With r2SCAN, we obtain for a strontium-for-titanium substitution (SrTi) in tetragonal PbTiO3 (remark: this charge state isn't settled) a Bader charge of the Sr atom in charge state 0 of 1.58 e and a Bader charge of the Sr atom in charge state -2 of 1.55 e.
With r2SCAN+rVV10, we obtain for a strontium-for-germanium substitution (SrGe) in ordered GeSe0.25S0.75 (No. 2) (an ordered alloy, on the 2i site with 3 S neighbours at a mean 2.44 Å) a Bader charge of the Sr atom in charge state 0 of 1.50 e.
With r2SCAN, we obtain for Sr on Hf's site in HfZrO4 (P21) (an ordered alloy) a Bader charge of the Sr atom in charge state 0 of 1.61 e and a Bader charge of the Sr atom in charge state -2 of 1.58 e.
With r2SCAN+rVV10, we obtain for a strontium-for-bismuth substitution (SrBi) in BiSbTe3 (No. 10) (an ordered alloy) a Bader charge of the Sr atom in charge state -1 of 1.42 e.